First-principles data

crystal; system; method; remark; log₁₀[p_vap(100 °C)/Pa]; log₁₀[p_vap(150 °C)/Pa]
solid Cu(C13H25N2)(C8H18Si2) (C13H25N2 has SMILES CC(=CC(C)=NCC(C)C)[N-]CC(C)C, C8H18Si2 has SMILES C[Si](C)(C)C#C[Si](C)(C)C); molecular crystal, space group P-1, 2 formula units per primitive cell; rev-vdW-DF2; "this method missed its lab check on differences between like compounds; melting and decomposition are ignored; this method overstates metal-organics' vapor pressures, on average over tenfold; a very soft mode may overstate the entropy and pressure; this functional's sublimation energies depend on the pseudopotentials"; -0.7; 1.6